Ta5Cr3 in No. 123 by r2SCAN -> mean atomic volume 15.5 Å³ per atom
Ir7RhNi2 in No. 156, +1.5% axial strain in the [0001] direction by MACE-MPA-0 (machine-learned potential) -> mean atomic volume 13.9 Å³ per atom